SnBiSbTe4 (R3m) was studied in PET-MAD-S 1.6 (machine-learned potential) (remark: doubtful: it includes the strain energy of another functional's geometry), where its enthalpy of formation equals -0.23 eV/atom. Within PBEsol, ordered Hg0.5Zn0.5S (P3m1) is found to have a V/N of 22.2 A^3/atom.